r2SCAN meta-GGA run on tetragonal SiO₂ (P4₁2₁2), mode I cleavage on (001), α-cristobalite structure (remark: this method missed its lab check; may depend on the slab's thickness; the slab may have begun to change phase, so it may depend on the thickness; leaves out plastic flow and lattice trapping) finished: ideally brittle (Griffith) mode I toughness, minimised over crack front orientation = 0.315 MPa m^0.5, mode I critical stress intensity factor from the Griffith criterion, maximized over crack-front directions = 0.316 MPa m^0.5
r2SCAN meta-GGA run on cubic TiRu (Pm-3m), mode I cleavage on (100) (remark: this method missed its lab check; r2SCAN probably overstates the clean faces' magnetism; leaves out plastic flow and lattice trapping) finished: ideally brittle (Griffith) mode I toughness, minimised over crack front orientation = 1.43 MPa m^0.5, mode I critical stress intensity factor from the Griffith criterion, maximized over crack-front directions = 1.45 MPa m^0.5